First-principles data

| compound | system | functional | remark | adsorption energy, with more negative values meaning stronger binding [eV] | shift in adsorption energy vs. the clean surface (positive if weaker) [eV] |
|---|---|---|---|---|---|
| adsorbed Ni(CH2CHCH2)2 on the silicon-terminated (111) surface of NiSi2 already bearing 5.2 CH3 per square nanometer | slab cell with a surface area of 1.15 nm² | RPBE//rev-vdW-DF2 | the same calculation in rev-vdW-DF2 missed its lab check on clean surfaces | 0.48 | 2.00 |